SrCe<sub>2</sub>Au<sub>6</sub>Ge<sub>6</sub> (Fmmm, no. 69) | SevenNet-l3i5 (machine-learned potential) (remark: doubtful: the cell and its end members may not have kept one structure) | CeAu<sub>2</sub>Ge<sub>2</sub>–SrAu<sub>2</sub>Ge<sub>2</sub> mixing energy (I4/mmm endmembers as reference) 0.948 meV per atom